Calculated properties

* Ba₂ZnSb₂ (space group Cmc2₁), T = 300 K: r²SCAN+rVV10 50% quantile of the κL-weighted phonon frequency distribution 30 1/cm, 90% quantile of the κL-weighted phonon frequency distribution 85 1/cm